Calculations on Fr2Rb3KH6 (space group Cm) with r²SCAN+rVV10 yield a volume of 27.7 Å³/atom.